hydroxylated bixbyite Y2O3(111) (3.1 bridging OH per nm²) with adsorbed NF3, molecular adsorption, coverage 0.52 nm⁻²
functional: r²SCAN+rVV10
remark: at best metastable, as a reacted form is lower in r2SCAN+rVV10
shortest bond from adsorbate N to surface Y: 2.95 Å
largest change in F-N bond length on adsorption: -0.018 Å